First-principles data

PBEsol gives cubic TiFeCo4 (F-43m) (remark: doubtful) an average volume per atom of 11.5 Å³/atom.
r2SCAN+rVV10 gives ZrTeSe4 (C2/m) an average volume per atom of 27.0 Å³/atom.